Computed values

Sn2GePb (Pmm2) was studied in PBEsol, where its density of states within about 0.2 eV of the Fermi level equals 0.148 states/eV per atom.